Simulation summary

* an extra Sn atom in amorphous SiBCN with 8% H, charge 0, mean over cells: DD-PBE0 on r2SCAN geometries (remark: not checked against measurements; the glass is a bond-switching model; the guest binds to a flaw of the glass in some cells; the glass settles at the lowest site, which raises the barrier; a lower path may be missing) diffusion barrier for 10 Å of travel starting at the global-minimum site 1.87 eV
* interstitial Mg in amorphous HfO2, charge state +2, averaged over cells: PBEsol on r2SCAN geometries (remark: not checked against measurements; a learned potential made the glass; a lower path may be missing) diffusion barrier for 10 Å of travel starting at the global-minimum site 2.61 eV